HSE06+D3(BJ) predicts that a neutral S vacancy (site 2 of 2) in Pt3TeS2Se3 (Cm) (27-atom cell) has an electronic DOS in a window of about ±0.4 eV centered on the Fermi energy of 0.205 states/eV per atom.
r2SCAN+D3(BJ)-ATM+SOC predicts that neutral V<sub>Pt</sub> (site 1 of 4) in Al<sub>9</sub>Cu<sub>2</sub>Pt<sub>4</sub> (P3m1) (45-atom cell) has an electronic DOS in a window of about ±0.4 eV centered on the Fermi energy of 0.187 states/eV per atom.
r²SCAN predicts that Al<sub>9</sub>Mo<sub>3</sub>Ti<sub>4</sub> (P4/mmm) has an electronic DOS in a window of about ±0.4 eV centered on the Fermi energy of 0.595 states/eV per atom.
PBEsol gives Al<sub>7</sub>Cr (Fm-3m) an electronic DOS in a window of about ±0.4 eV centered on the Fermi energy of 0.515 states/eV per atom, an electron spin polarization in an energy window around E<sub>F</sub> of -2.60 % and a maximum local spin moment of 2.751 μB.
HISS gives a neutral Fe-on-Zn antisite in WFe4Zn (F-43m) (24-atom cell) an electronic DOS in a window of about ±0.4 eV centered on the Fermi energy of 0.340 states/eV per atom, an electron spin polarization in an energy window around E<sub>F</sub> of 20.70 %, a net μ<sub>spin</sub> per cell of 38.9 μB and a maximum local spin moment of 3.406 μB.
r2SCAN+rVV10 predicts that Bi<sub>Si</sub> (site 4 of 4) in C<sub>5</sub>Ge<sub>2</sub>Si<sub>7</sub> (I-4m2) (14.3% Bi) (remark: doubtful) has an electronic DOS in a window of about ±0.4 eV centered on the Fermi energy of 0.243 states/eV per atom.
HSE03 gives Ir<sub>5</sub>La<sub>8</sub>Ni (I-4) an electronic DOS in a window of about ±0.4 eV centered on the Fermi energy of 0.443 states/eV per atom.
rev-vdW-DF2 gives CGe<sub>10</sub>Si<sub>5</sub> (P1) an electronic DOS in a window of about ±0.4 eV centered on the Fermi energy of 0.059 states/eV per atom.